Calculated properties

[r²SCAN] K substituting for Au at the Σ7 (321)[-111] symmetric tilt grain boundary in fcc Au, one K atom per 0.32 nm² of GB area, tension normal to the GB at 0 K, lateral lattice parameters fixed, 44-site bicrystal, minimum width 5.1 Å, GB spacing 12 Å, strain relative to the length of the clean bicrystal (remark: a rearranged structure's, as it gave way in part first, so it may depend much on the loading steps): most-stretched Au–Au bond length at peak stress = 5.99 Å, largest empty-sphere radius at the maximum stress, measured to nuclear centers = 2.8 Å, largest in-plane relative displacement of adjacent atoms at the maximum stress = 2.6 Å